DFT results

SrHfP₂ in R3m, No. 160
functional: OFR2
average DOS within approximately ±0.4 eV of the Fermi level: 0.156 states/eV per atom

post-perovskite CaRuO₃
functional: DFT (r2SCAN)
remark: doubtful: the cells may be in different spin or electronic states, so their differences needn't come from the stated change
power reflection coefficient at 589 nm: 15.87 %
refractive index at 589 nm: 2.323
k (589 nm): 0.041

ordered Na₀.₅Li₀.₅H₃Si₂O₆ in Cc, No. 9
functional: DD-r2SCANH
calculated band gap: 9.7 eV

ordered In₀.₇₅Ga₀.₂₅As₀.₈₇₅Sb₀.₁₂₅ in Cm, No. 8, neutral antimony on the indium site (Sb_{In}) (site 3 of 6), 48-atom supercell
functional: hybrid DFT (HSE06)
calculated HOMO-LUMO gap: 0.000 eV

WVS₂Se₂ in P1, No. 1, neutral vanadium vacancy (Vac_{V}) (next to 1 S and 5 Se), 24-atom supercell, referenced to the pure elements
functional: r2SCAN+D3(BJ)
energy of formation: 4.5 eV

Cu₂HgSiS₄ in Pmn2₁, No. 31, zirconium on the mercury site (Zr_{Hg}), on 1 of 4 sublattice sites
functional: GW (G0W0@r2SCAN)
calculated widest DOS gap near the Fermi level E_F: 0.944 eV
calculated HOMO-LUMO gap: 0.944 eV

B2CS in I-42d
functional: DFT (PBEsol)
cell volume per atom: 9 Å^3/atom

Mo5Se8Te2 in Cm, sheet, 1 layer
functional: rVV10
calculated smallest valence-to-conduction band gap at the same k-point: 1.307 eV

Hf3ZrTiSe9Cl, sheet, middle pair
functional: TM
work function: 4.9 eV

LuCu2Si2 in I4/mmm
functional: hybrid DFT (HSE06)
remark: doubtful: it includes the strain energy of another functional's geometry
formation energy per atom: -0.6 eV per atom

Sc₂IrAl in P4/mmm, No. 123, (110) slab, 11.6 Å thick
functional: DFT (r2SCAN)
average DOS within approximately ±0.2 eV of the Fermi level: 0.556 states/eV per atom

Mg₃V₂O₈ in Cmce, No. 64, tellurium on the magnesium site (Te_{Mg}) (site 2 of 2), on 1 of 6 sublattice sites
functional: HLE17
total magnetic moment per cell: 1.995 Bohr magnetons
largest atomic spin magnetic moment: 0.931 Bohr magnetons

HfZr2TiN4 in P3m1
functional: AM05
average DOS within approximately ±0.4 eV of the Fermi level: 0.295 states/eV per atom

MgHf₁₂Al₃ in P4/mmm, No. 123, neutral magnesium on the aluminum site (Mg_{Al}) (site 1 of 2), 32-atom supercell, referenced to the pure elements
functional: DFT (PBEsol)
energy of formation: 1.2 eV

Bi2Al4O9 in Pbam, Sb substituting for Bi, 1 in 4
functional: hybrid DFT (HSE06)
substitution energy E_sub: -0.3 eV

Ba₄MnNi₃As₄N₂ in P1, No. 1
functional: DFT (r2SCAN)
remark: doubtful
net magnetic moment μ: 0.2 μ_B/atom

K₂LiAs in Cmcm, No. 63, neutral arsenic on the lithium site (As_{Li}), 32-atom supercell
functional: hybrid DFT (HSE06)
calculated widest DOS gap near the Fermi level E_F: 0.902 eV
calculated HOMO-LUMO gap: 0.902 eV

Li2Cd2In2Te5Se in P1
functional: hybrid DFT (HSE06)
compression modulus: 30 GPa

PtGeS2Se in C2/m, P substituting for S (2-fold site), 8.33% P
functional: GW (G0W0@r2SCAN)
calculated HOMO-LUMO gap: 0.782 eV

In6AlAs2Sb5 in Cm, neutral In vacancy (site 5 of 6), 42-atom cell, from the pure elements
functional: DFT (PBEsol)
remark: doubtful: it relaxed to a cell whose proportions differ from the given one's by over 8%
energy of formation: 2.2 eV

ThOsSi₃ in I4mm, No. 107, neutral thorium on the osmium site (Th_{Os}), 25-atom supercell, referenced to the pure elements
functional: DFT (r2SCAN)
energy of formation: 6.1 eV

Ca₃PdIn₃Ge₂ in P31m, No. 157, neutral palladium on the germanium site (Pd_{Ge}), 27-atom supercell, referenced to the pure elements
functional: DFT (r2SCAN)
energy of formation: -0.2 eV

Zr₆CuSb₂ in P6̄2m, No. 189
functional: hybrid DFT (HSE06)
average DOS within approximately ±0.4 eV of the Fermi level: 0.583 states/eV per atom

chalcopyrite MgGeAs₂, silver on the germanium site (Ag_{Ge}), on 1 of 8 sublattice sites
functional: hybrid DFT (HSE06)
calculated widest DOS gap near the Fermi level E_F: 1.057 eV
calculated HOMO-LUMO gap: 0.000 eV

Sn2S3Se in Cm, sheet, 2 layers
functional: r2SCAN+D3(BJ)
cleaving energy: 0.3 J/m²

PtPdCu6 in P4/mmm, neutral Pt vacancy, 32-atom cell
functional: DFT (r2SCAN)
average outward movement of the atoms coordinating the defect site: -0.051 Å
maximum host-atom displacement: 0.054 Å

ordered HfS₀.₂₅Se₁.₂₅Te₀.₅ in P3m1, No. 156
functional: r2SCAN+D3(BJ)
cell length a: 3.778 Å
unit cell dimension c: 25.30 Å

SrZnCl4 in I41/a, (001) surface, 3.6 Å film
functional: hybrid DFT (HSE06)
conduction band minimum below the vacuum level: 2.5 eV

HfZrO in P2/m, No. 10
functional: r2SCAN+rVV10
average DOS within approximately ±0.4 eV of the Fermi level: 0.384 states/eV per atom
enthalpy of mixing ΔH_mix from the Pnnm end members Zr₂O and Hf₂O: 4.170 meV/atom

BaRhPtIn₂ in P4/nmm, No. 129, neutral platinum vacancy (V_{Pt}), 30-atom supercell, referenced to the pure elements
functional: MS1
remark: doubtful: it includes the strain energy of another functional's geometry
energy of formation: 1.6 eV

WCoNi2 in I-4m2, neutral Ni vacancy (site 1 of 2), 32-atom cell, from the pure elements
functional: hybrid DFT (HSE06)
remark: doubtful: it includes the strain energy of another functional's geometry
energy of formation: 1.7 eV

WCo₂Al in P4/mmm, No. 123, (110) slab, 7.6 Å thick
functional: hybrid DFT (HSE06)
remark: doubtful: it includes the strain energy of another functional's geometry
surface energy σ: 3.2 J/m²